La2Ni2In (space group P4/mbm), (100) surface, 7.5 Å film by DFT-LDA -> density of states within about 0.2 eV of the Fermi level 0.734 states/eV per atom
Si3C (space group P3m1), (11-20) surface, 6.7 Å film by r2SCAN meta-GGA -> surface energy 0.76 J/m2